First-principles data

We ran r2SCAN on the (100) tetragonal HfGe₂BiO₈ surface (space group No. 119) (10.2 Å film) and found that its surface energy γ is 0.79 J/m2.
We ran r²SCAN+rVV10 on the (010) surface of TaIr5 (space group Cmmm) (17.4 Å film) and found that its density of states within about 0.2 eV of the Fermi energy is 0.773 states/eV per atom.
We ran r²SCAN+D3(BJ) on an atomically thin sheet of trigonal LaGeI (space group No. 164) (1 layer) and found that its mean nearest-neighbour (NN) spacing is 3.009 Å, its thickness between the outermost atoms is 8.318 Å and its a-axis length is 4.386 Å.
When a W substitutional on Ge in hexagonal GeO₂ (1 in 9) is calculated with HSE06, the calculated largest E_g near the Fermi energy is 3.817 eV, the calculated occupied-unoccupied gap is 1.259 eV, the total spin moment per cell is 2 μ_B and the highest spin magnetic moment among all atomic sites is 0.935 μ_B. Experiment gives undoped GeO2 (hexagonal, quartz type, P3121) a band gap of 6.6 eV.